DFT (PBEsol) predicts that Al2Y2Se (space group R-3m, no. 166) has a volume of 22.3 Å³/atom.

DFT (PBEsol) predicts that In2SrP2 (space group R-3m, no. 166) (remark: doubtful: the gap is so narrow that the bands may be inverted) has a hole mass (harmonic mean over directions) of 0.068 m_e.